{"compound": "Si2GeSn", "space_group": "Pmm2", "system": "+4.5% shear strain between [100] and [001]", "method": "GGA-PBEsol", "minimum optical phonon frequency ω_min at the Γ point (imaginary modes negative) [cm-1]": 72.37}
{"compound": "Sr3CoFe2O6", "space_group": "P4/mmm", "method": "GGA-PBE", "remark": "doubtful", "N(E) within ~0.4 eV of E_F [states/eV per atom]": 0.564}
{"compound": "AuHO2", "system": "two-dimensional crystal, uniaxially strained by +0.75% along a shortest lattice vector", "method": "r²SCAN", "remark": "doubtful", "electron affinity χ [eV]": 5.10}
{"compound": "hexagonal Al3V3N8", "space_group": "P-6, hexagonal", "system": "uniaxial [1-100] strain of +1.6%", "method": "GGA-PBEsol", "strain-induced change in total energy [meV atom⁻¹]": 1.140, "applied uniaxial stress (σ > 0 for tension) [GPa]": 1.908}
{"compound": "orthorhombic Cu3VSe2S2", "space_group": "Cmm2, orthorhombic", "system": "+2.4% isotropic strain within the (010) plane", "method": "r²SCAN", "conduction-band effective mass [mₑ]": 1.68}
{"compound": "orthorhombic CdZn4STe4", "space_group": "Imm2, orthorhombic", "method": "mBJ", "calculated smallest direct gap [eV]": 2.098}
{"compound": "delta-AuSn", "system": "+4.5% shear, axes [0001] and [11-20]", "method": "GGA-PBEsol", "minimum optical phonon frequency ω_min at the Γ point (imaginary modes negative) [cm-1]": 52.83}
{"compound": "cubic PtMg2", "space_group": "Fm-3m, cubic", "method": "GGA-PBE", "volume [A^3/atom]": 20.6}